Simulation summary

HISS gives an O vacancy in amorphous In-Ga-Zn oxide (In:Ga:Zn = 3:2:1) (174-atom sample no. 4, Fermi level at the conduction band minimum, against ½O2) (remark: a learned potential made the glass; not checked against measurements; corrected for the glass's own relaxation; a lower path may be missing) an E_form,min + E_mig (long-range), charge +2 of 4.26 eV.

optB88-vdW//rev-vdW-DF2 predicts that an overlayer of AlCl on Al-terminated RuAl(100) (supercell area of 1.07 nm²) (remark: not checked against measurements) has an average binding energy per adsorbate at 0.9 per nm², with negative meaning bound of -1.44 eV, an average binding energy per adsorbate at 3.7 per nm², with negative meaning bound of -2.06 eV, an average binding energy per adsorbate at 4.7 per nm², with negative meaning bound of -2.04 eV, an average binding energy per adsorbate at 5.6 per nm², with negative meaning bound of -1.98 eV, an average binding energy per adsorbate at 6.5 per nm², with negative meaning bound of -1.93 eV and an average binding energy per adsorbate at 8.4 per nm², with negative meaning bound of -1.79 eV.

PBE0-D3(BJ) gives gaseous SnMe3(acac) (acac: acetylacetonato) a molecular dipole moment of 1.68 D, a HOMO level of -6.66 eV, a computed H-L gap of 5.47 eV, a ZPVE of 578.3 kJ mol⁻¹, an absolute entropy at 298 K (standard state) of 554 J/(mol K) and a harmonic frequency of the strongest IR band of 1573 1/cm.

DFT-PBEsol predicts that Pca2₁ HfO₂ with 6.25% Co on cation sites, compensated by vacancies on 3.12% of O sites (fully relaxed, one Hf₃₀Co₂O₆₂ SQS, uniform switching through the tetragonal P4_2/nmc structure) (remark: the same calculation in r2SCAN+rVV10 missed its lab check; real films switch at far lower fields) has an Ec,int from the path's maximum slope, forward direction of 13.3 MV/cm and a homogeneous-switching coercive field from the path's steepest slope, backward of 9.2 MV/cm.

ωB97M-V//r2SCAN+rVV10 gives the ligand transfer F* + SiCl2(CH3)2 → Cl* + SiFCl(CH3)2, which hands Cl to a top Zn atom (originally bonded to 4 F and 1 O) on fluorinated wurtzite ZnO(10-10), with 11.9 F per nm² (1.34 nm² cell) (remark: not checked against measurements; the surface is metastable, as it has a lower form) an adsorption energy of the reactant in the initial state, negative when bound of -0.67 eV, an overall reaction energy, separated reactants to separated products of -0.99 eV, a final-state energy before desorption, relative to the separated reactants of -1.45 eV and a desorption energy of the volatile product of 0.47 eV.

PBEsol ΔSCF on r2SCAN+rVV10 geometries predicts that a surface Si atom (bonded to 2 O and C, and to F of the adsorbate; 0.4 Å below the adsorbate-free surface's top heavy atom) beside reacted XeF2 (split into Xe (with no bond to the surface), CH3F (with CH3 from the slab, with no bond to the surface) and F (on Si)) on amorphous SiO2 with 4.1 Si-CH3 per nm² (coverage 0.69 per nm²) (remark: its lab check passed, but had no case like this; one small patch, and a learned potential made the glass; other products may be lower) has an EB(Si 2p3/2) (adsorbate-free surface E_vac = 0, calibrated to one experimental line) of 107.62 eV and a Si 2p3/2 core-level shift with respect to the substrate line of -0.21 eV.

LAK ΔSCF on r2SCAN geometries predicts that a Ti atom (bonded to 4 N at 1.94 to 2.15 Å and 1 O at 1.95 Å; 2.2 Å from the defect's centre; in the electrode's outer plane) at an N vacancy (in the electrode's outer plane) in a stack of (010)-oriented monoclinic HfO₂ between two (001)-oriented TiN electrodes with O added at an areal density of 3.7 nm⁻² (remark: atoms' shifts narrowly missed their lab check; one small model of the interface) has a Ti 2p core-level shift relative to the same atom in the defect-free structure of -0.31 eV.

ωB97M-V//ωB97X-D3(BJ) gives Cl atom loss from gaseous CHClI to form CHI (remark: not checked against measurements; a ground state's spin is unsure) an energy required to break the bond at T = 0 K of 3.73 eV.

LAK on r2SCAN geometries predicts that a Ga atom (bonded to 4 O; 2.87 Å from the defect) at an O vacancy (charge +2; the missing O was bonded to 1 In, 1 Ga and 2 Zn; nearest metals Zn at 2.1 Å, Zn at 2.2 Å, Ga at 2.2 Å, In at 2.3 Å and Ga at 2.9 Å) in amorphous InGaZnO₄ quenched at 3 K/ps (remark: such values missed their lab check; a learned potential made the glass) has a nuclear quadrupole coupling constant C_Q of ⁷¹Ga of 16.0 MHz.

B3LYP-D4/C-PCM gives the attack of F⁻(aq) that cleaves the Sn–O linkage in Sn(OH)₃–OSi(OH)₃ (a molecular model of tin silicate) (extra explicit waters: 3, etchant: 1 M, path: new group binds to the metal first) (remark: this method missed its lab check; the metal has fewer neighbors than in many solids, so may react far more easily than its film; the metal may hold too few waters; ωB97M-V's barriers on metals are below measured ones; forms with a further bridge, which can be much lower, were left out) a Gibbs energy change at 25 °C on going from the structure at the foot of the ωB97M-V barrier to the one at its top of 34.9 kJ mol⁻¹.

r2SCAN-D4/SMD//B3LYP-D4 gives the attack of HF₂⁻(aq) that breaks the Y–O bond of Y(OH)₂(H₂O)-OSi(OH)₃ (a cluster representing yttrium silicate) (extra explicit waters: 3, etchant: 1 M, path: new group binds to the metal first) (remark: this method missed its lab check; the metal has fewer neighbors than in many solids, so may react far more easily than its film; the metal may hold too few waters; ωB97M-V's barriers on metals are below measured ones; forms with a further bridge, which can be much lower, were left out) a ΔG‡(25 °C, largest rise from reactants or any earlier minimum) of 39.4 kJ mol⁻¹ and a log10 of the Eyring rate constant per bond (s⁻¹) at 25 °C and 1 M etchant of 5.9.

RPBE//rev-vdW-DF2 gives the reaction Rh(C2H4)(Cp)* → Rh(C2H4)* + (Cp)* on Rh(111) (remark: this method puts whole depositions too far uphill) an energy change of the surface reaction, each species adsorbed on its own of -0.72 eV.

hybrid DFT (HSE06) gives B replacing Al in B3 aluminum monophosphide a sole stable charge state of 0.00 e.

DFT (r2SCAN) gives a Zn atom (neighbours O at 1.91, 2.00, 2.05 and 2.16 Å; H at 1.76 Å; nearest metal Zn at 2.88 Å; 1.76 Å from the defect) at interstitial H (charge 0; as H on metal; nearest metals Zn at 1.8 Å, Zn at 1.9 Å, Ga at 2.5 Å, Ga at 3.2 Å and Zn at 3.5 Å) in amorphous GaZnO_x (Ga/Zn = 1/1) (remark: a learned potential made the glass; the structure isn't a minimum in HSE06; the isotropic part lacks core polarization; this form is never the stable one in HSE06) an isotropic part of the ⁶⁷Zn hyperfine interaction of -38.6 MHz, a principal ⁶⁷Zn hyperfine coupling constant of smallest magnitude of -24.3 MHz, a ⁶⁷Zn HFC tensor principal value of intermediate magnitude of -37.1 MHz and a principal ⁶⁷Zn HFCC (largest in magnitude) of -54.3 MHz.

r2SCAN+rVV10 gives wurtzite AlN with B on an Al site and O on an N site, paired, at the 180° domain wall on (101̄0) (zigzag-type IDB*, q = +1, defect coordinates (0.333, 0.667, 0) and (-0.333, 0.333, 0) referred to the non-polar parent structure, defect coverage of one per 93 Å² of wall, planar wall displacement) (remark: not checked against measurements) an activation energy for motion of an equal area of pristine domain wall of 3.109 eV.

r2SCAN ΔSCF on r2SCAN+rVV10 geometries gives a surface Si atom (bonded to 2 Si and 5 Ti; 2.2 Å below the surface's top heavy atom; one of 16 alike) of bare C54-TiSi2(001) (remark: its lab check passed, but had no case like this; the thin slab distorts; the surface is metastable, as it has a lower form) a Si 2p3/2 core-level binding energy (CLBE, Fermi-level reference, aligned to one measured peak) of 99.11 eV, a Si 2p3/2 core-level shift with respect to the substrate line of 0.14 eV, an initial-state term of ΔEB(Si 2p3/2) relative to the substrate line of 0.15 eV and a relaxation contribution to the Si 2p3/2 chemical shift with respect to the substrate peak of -0.01 eV.

B2GP-PLYP-D3(BJ)//ωB97X-D3(BJ) gives electron-impact cracking of TiOF₂ gas to TiF₂⁺ + O + 2e⁻ (remark: not checked against measurements) a thermochemical threshold at 0 K of 14.83 eV.

RPBE on r2SCAN+rVV10 geometries gives a ferroelectric Pca2_1 Hf₀.₅Zr₀.₅O₂(111) film sandwiched between Ru(0001) electrodes under short-circuit conditions (6 cation planes thick, ordered alloy, hcp Ru strained to fit the film, abrupt single-domain model, polarization counted from cubic fluorite, with 1 O removed for each outermost cation at its top interface, at the top electrode) (remark: the same calculation in r2SCAN+rVV10 missed its lab check; includes any change in the interface's bonding) a ΔΦB for electrons (P away from electrode − P toward electrode) of 0.11 eV.

RPBE predicts that one adsorbed Mo atom at a step along the close-packed direction of Mo(110) with an alternating Mo–Bi edge (remark: the adatom is metastable, as it's lower once it enters or rearranges the surface; the added element's arrangement is assumed) has an energy at the lower step edge relative to the terrace of -0.235 eV.

transition-state theory on HSE06-D3(BJ)//r2SCAN+rVV10 gives the reaction O-H* + Ru(EtCp)2 → O-Ru(EtCp)* + EtCpH (Ru(EtCp)2 = bis(ethylcyclopentadienyl)ruthenium) on amorphous MoO₃ with 4.1 OH/nm² (model of the native oxide on Mo) (at a gas pressure of 10 Pa, in a 1.46 nm² simulation cell) (remark: r2SCAN+rVV10 missed its lab check on sticking probabilities; an electron probably moves on adsorption; its electronic state is in doubt; one patch of a glass that a learned potential made; the adsorbed molecule is an ion) an Arrhenius activation energy for reaction from the adsorbed state (250 °C) of 1.46 eV and a log10 of the forward rate constant from the adsorbed state (s⁻¹) at 250 °C of -2.4.

HSE06 (partly with r2SCAN force constants) + T-matrix and Boltzmann transport gives interstitial H in monoclinic HfO2 [P21/c] (charge -1, no free-carrier scattering, 1e20 defects/cm³, 300 K, relaxation-time approximation) (remark: the same calculation in r2SCAN missed its lab check on dopants that give free carriers; the defect's scattering is probably a little low; the host's anharmonic force constants fit less well than usual) an upper cutoff frequency for 50% of the cumulative phonon thermal conductivity of 2.2 THz and a phonon mean free path (MFP) at which cumulative κ reaches 50% of the total of 37 nm.

PBEsol + Boltzmann transport predicts that Ni₃Mg₂P [R3̄m] (remark: the same calculation in r2SCAN missed its lab check) has a ρph along the a axis at 673 K of 59.4 μΩ-cm, a ρc(673 K), phonon-limited of 21.4 μΩ-cm and a ρph,avg at 673 K (average over directions) of 37.3 μΩ-cm.

B2GP-PLYP-D3(BJ)//ωB97X-D3(BJ) gives the gas-phase dissociative ionization e⁻ + WF5(SMe) → WF4(SMe)⁺ + F + 2 e⁻ (remark: not checked against measurements) a thermochemical threshold at 0 K of 12.55 eV.

PBE0-D3(BJ)/SMD//B3LYP-D4 with 12 explicit outer waters predicts that [Bi(H₂O)₈]3+ + C₅H₇O₂- = [Bi(C₅H₇O₂)(H₂O)₆]2+ + 2 H₂O (aqueous) (ligand, in any protonation state: acetylacetonate) (remark: the same calculation in ωB97M-V/SMD missed its lab check; the method's mean absolute error on like measurements is 2.2 log units) has a common logarithm of the equilibrium binding constant at 25 °C of 10.7.

r2SCAN+rVV10 predicts that octafluorocyclobutane adsorbed on Si(110), with one H on each top Si atom (associative (non-dissociative) adsorption at 0.80 nm⁻²) has a Q_Bader(adsorbate), net of -0.04 e and an adsorbate-induced shift of the vacuum level of -0.03 eV.

r2SCAN+rVV10 predicts that polar o-phase (Pca21) Hf₀.₅Zr₀.₅O₂(001) with NbN(110) top and bottom contacts shorted together (tFE = 8 cation layers, ordered cations, B1-NbN strained to the FE lattice, abrupt monodomain model, P vs. cubic fluorite) (remark: not checked against measurements) has an electrode ε2 (lower principal value, matched to film, tensile +) of -2.7 % and a maximum principal strain of the electrode matched to the film (tensile positive) of -1.0 %.

DFT (r2SCAN) predicts that a vacancy on the Zr sublattice in monoclinic zirconium oxide [P2₁/c] (spin magnetic moments of 0 and 1 μB in charge states -2 and -3, respectively, metastable in charge state -2) (remark: one charge is never the lowest (negative U); one vibration describes it poorly; from an extrapolated curve; such barriers missed their lab check, and real ones can be far lower) has a classical activation energy for electron capture at charge -2, from the CC diagram of 0.03 eV and an Eb (Marcus), electron capture, q = -2 of 0.00 eV.

r2SCAN+rVV10//rev-vdW-DF2 predicts that the reaction 3 Al(CH3)3(g) + 1/2 [ScBr3]2(g) → Al3Sc(s) + 3 C2H6(g) + 3 CH3Br(g) (remark: this method missed its lab check, putting depositions too far uphill) has a ΔE_elec of reaction of 2.10 eV, a thermodynamic driving force as ΔG of reaction at 200 °C, each gas at 1 bar of 1.89 eV, a thermodynamic driving force as ΔG of reaction at 300 °C, each gas at 1 bar of 1.79 eV and a thermodynamic driving force as ΔG of reaction at 400 °C, each gas at 1 bar of 1.72 eV.

DFT (LDA) predicts that (Zn, Si)-codoped w-GaN with Zn on 4.17% and Si on 4.17% of cation sites (zero external stress, single Ga₄₄Zn₂Si₂N₄₈ SQS cell, lowest-lying free (unconstrained) switching path found, 48-f.u. cell) (remark: not checked against measurements) has a polarization switching barrier of 121.2 meV per formula unit.

RPBE gives the Σ9 (221)[1-10] symmetric tilt grain boundary in bcc Fe (remark: the same calculation in r2SCAN missed its lab check) a GBE (grain boundary energy) of 1.656 J/m2.

LC-ωPBE-D3(BJ)/SMD//B3LYP-D4 gives the aqueous cleavage of the Si-N bond of Si(NHSiH3)(NH2)2-NHSiH3 (a cluster model of silicon nitride) by water (3 further explicit waters, in pure water, associative path) (remark: this method missed its lab check; the change with temperature is unreliable; ωB97M-V's Si-N barriers are far below those from measured etch rates) a per-bond log10 TST rate (rate in s⁻¹) in water alone at T = 80 °C of 0.1 and a per-bond log10 TST rate (rate in s⁻¹) in water alone at T = 160 °C of 0.9.

DFT-PBEsol gives monoclinic (P21/c) ZrO2 with Gd on 6.25% of the cation sites and Ta on 6.25% of the cation sites (stress-free, one quasi-random Zr28Gd2Ta2O64 cell) (remark: not checked against measurements) a minimum pseudocubic lattice parameter of 5.139 Å, a middle pseudocubic lattice parameter of 5.223 Å and a longest edge of the pseudocubic cell of 5.303 Å.